Calculated properties

crystal, system, method, remark, adsorbate binding energy Eb (more negative = stronger binding) [eV]
EtOH adsorbed on amorphous SiO2 with 2.1 OSiMe3 and 2.1 OH per nm², "adsorbed as the whole molecule, 0.69 per square nanometre", r²SCAN+rVV10, "not checked against measurements; distant slab atoms move, so it may depend on the cell's size; one small patch, and a learned potential made the glass; the surface is metastable, as it has a lower form", -0.82